Formula, Space group, System, Method, Ionization potential [eV]
(110)-oriented Cs₂AgRhF₆ surface, "Fm3̄m, No. 225", film thickness 12.4 Å, HSE06, 6.42
(110)-oriented B₄CO₄ surface, "I4̄, No. 82", film thickness 12.1 Å, PBEsol, 6.93
(001)-oriented MgS₂ surface, "Pa3̄, No. 205", film thickness 15.2 Å, PBEsol, 5.58
Hf₃SnSe₈, "P2/m, No. 10", "two-dimensional structure, 1 layer thick", r²SCAN+D3(BJ), 6.08